Simulation summary

With PBEsol on r²SCAN geometries, we obtain for the recoil ejection of Cl from the surface of HCl-modified H-Si(110) (originally one H on each top Si, 4.8 HCl/nm² added) (Cl knocked outward at 0° to the surface normal, no atom higher, 1 Cl-Si bond to the substrate, 1.25 nm² supercell at 0 K) (remark: the same calculation in r2SCAN missed its lab check on differences between elements' cohesive energies) a frozen-geometry removal energy E_rem of neutral Cl of 4.76 eV. Calculations on the recoil ejection of HfBr2 from the surface of bromine-modified monoclinic HfO2(-111) (formerly bare, O substituted by 2 Br, 5.3 per nm²) (outward-normal kick to the whole HfBr2 group, 3 Hf-Br and 1 Hf-O bonds to the surface, Hf 2.07 Å below the highest atom, 1.31 nm² cell, 0 K) with r²SCAN+rVV10 on r²SCAN geometries (remark: not checked against measurements) yield a single-point removal energy of neutral HfBr2 with no geometry optimization of 11.60 eV.